Calculated properties

When orthorhombic FeSeS [Pmn2_1] is calculated with PET-OMat-S (machine-learned potential), the E_f is -0.42 eV per atom. We ran r2SCAN+rVV10 on InBN2 [P-4m2] (-0.75% biaxial strain in the (110) plane) and found that its calculated E_g^dir is 1.139 eV. We ran BEEF-vdW on tetragonal AuRbS2 [P4/mbm] and found that its elastic modulus C33 is 98.98 GPa, its elastic modulus C44 is 7.77 GPa, its polycrystalline Poisson's ratio ν (Hill average) is 0.283, its aggregate compressional wave velocity V_P is 2.756 km s⁻¹, its polycrystalline shear wave velocity is 1.516 km s⁻¹ and its Debye temperature Θ_D from the average sound velocity is 164.7 K. We ran MS0 on rhombohedral PbSnTl2Br6 [R3] and found that its calculated bandgap energy is 2.25 eV. We ran WC on double half-Heusler InNi2Ti2Sb (remark: doubtful) and found that its effective mass of electrons is 0.74 mₑ. We ran HSE06 on Ba2Ga4TeSe7 [Pm] and found that its E_f is -1.22 eV per atom. When monoclinic Pt2Si2S3O3 [Cm] is calculated with PBEsol (remark: doubtful: it includes the strain energy of another functional's geometry), the PtSiS3–PtSiO3 mixing energy (C2/m endmembers as reference) is 0.382 meV/atom. We ran HSE06 on orthorhombic NiV5 [Cmmm] and found that its Debye temperature Θ_D from the average sound velocity is 436.0 K. We ran PBEsol on trigonal Si7C5 [P31m] and found that its effective mass of electrons is 0.35 mₑ. When cubic InCuY2 [Fm-3m] is calculated with PET-OMat-S (machine-learned potential) (remark: without LO-TO splitting), the ω_max(Γ) is 144 cm⁻¹. We ran rVV10 on trigonal V2ZrS4Se2 [P-3m1] ((0001) in-plane biaxial strain of -0.75%) and found that its calculated bandgap energy is 0.00 eV. When KLiTe [P-6m2] is calculated with PET-MAD-S 1.6+D3(BJ) (machine-learned potential) (remark: without LO-TO splitting), the ω_max(Γ) is 353 cm⁻¹. When GaAl2BP4 [R3m] (-1.2% biaxial strain in the (0001) plane) is calculated with PET-OMat-S (machine-learned potential), the E_strain is 3.151 meV/atom and the mean biaxial stress (tension positive) is -2.305 GPa. When monoclinic PbLiCl3 [Pm] is calculated with PBEsol, the lowest zone-center optical phonon frequency (negative if imaginary) is 57.70 cm⁻¹, the average high-frequency dielectric constant is 3.343 and the orientationally averaged refractive index in the long-wavelength limit is 1.828. When monoclinic ordered Cs1.5Rb0.5LiP [Pm] (under uniaxial strain of -1.5% in the [100] direction) is calculated with rev-vdW-DF2, the E_strain is 0.214 meV/atom and the applied uniaxial stress (σ > 0 for tension) is -0.129 GPa. When scheelite-type VYO4 [I4_1/a] ((100) in-plane biaxial strain of -3%) is calculated with r2SCAN+D3(BJ), the E_strain is 15.54 meV/atom and the mean biaxial stress (tension positive) is -7.132 GPa. We ran r2SCAN+SOC on orthorhombic AuMgCsTe2 [Cmme] (remark: doubtful) and found that its harmonic mean of the directional hole effective masses is 0.863 mₑ. When AlB2-type ZrB2 (shear strain of +1.5% between the [0001] and [1-100] directions) is calculated with HSE06, the lowest zone-center optical phonon frequency (negative if imaginary) is 459.6 cm⁻¹. We ran r2SCAN+rVV10 on WMoO4 [R3m] and found that its density is 8.477 g/cm³, its mean nearest-neighbour (NN) spacing is 2.029 Å, its unit cell dimension a is 2.807 Å, its cell length c is 29.61 Å and its mean distance between the oxygen site and the 3 closest atoms is 2.029 Å. We ran PBEsol on monoclinic Cd3PbSe2S2 [C2] (shear strain of +3% between the [001] and [010] directions) and found that its lowest zone-center optical phonon frequency (negative if imaginary) is 33.15 cm⁻¹, its average high-frequency dielectric constant is 7.236 and its orientationally averaged refractive index in the long-wavelength limit is 2.690. We ran PBEsol on LiCd2Ti6C3 [Cm] and found that its density of states within about 0.4 eV of the Fermi energy is 0.715 states/eV per atom, its frequency of the highest optical mode at Γ in the computed cell is 687.1 cm⁻¹ and its LiTi2C–CdTi2C mixing energy (R3m endmembers as reference) is -22.52 meV/atom. We ran HSE06 on tetragonal V2YLaO8 [I-4m2] (external pressure of 12 GPa) and found that its mean atomic volume is 13.1 Å³ per atom. When tetragonal AgPdHfSi2 [I-4m2] is calculated with HSE06, the lowest zone-center optical phonon frequency (negative if imaginary) is 57.69 cm⁻¹. When tetragonal GaAu2Ti3 [P4/mmm] is calculated with r2SCAN+SOC, the mean atomic volume is 16.2 Å³ per atom. When MnPbAl2 [I4/mmm] is calculated with PET-OMat-S (machine-learned potential), the E_f is 0.29 eV per atom. When tetragonal Zn3LaSi [I4mm] (constrained to the LaZn3Al lattice) is calculated with r2SCAN, the basal-plane resistivity due to electron-phonon scattering at room temperature is 22.72 uOhm cm, the ρ_ph(300 K) along c is 29.57 uOhm cm, the electron-phonon coupling parameter is 0.427 and the electron mean free path (EMFP) at room temperature is 7.884 nm. When rhombohedral TiZr2Te6 [R-3] is calculated with r2SCAN+rVV10, the density is 6.175 g/cm³, the mean nearest-neighbour (NN) spacing is 2.822 Å, the unit cell dimension a is 6.801 Å, the cell length c is 20.06 Å and the mean distance between the zirconium site and the 6 closest atoms is 2.890 Å. When cubic PdCoAs [F-43m] (constrained to the RuPdAs lattice) is calculated with r2SCAN, the net magnetization is 0.44 μB/atom. When tetragonal B5N2P2As [I-4m2] (under uniaxial strain of -2% in the [001] direction) is calculated with PBEsol (remark: without LO-TO splitting), the ω_max(Γ) is 925 cm⁻¹. When rhombohedral In4HgSb4Se [R3m] is calculated with r2SCAN, the mean atomic volume is 34.2 Å³ per atom. We ran GAM on Ga2SiS [I-42d] and found that its mean atomic volume is 22.9 Å³ per atom. We ran PBEsol on Mg2Hg2SSe3 [P3m1] (-3% biaxial strain in the (10-10) plane, other dimensions held) and found that its E_strain is 17.61 meV/atom and its mean biaxial stress (tension positive) is -3.739 GPa.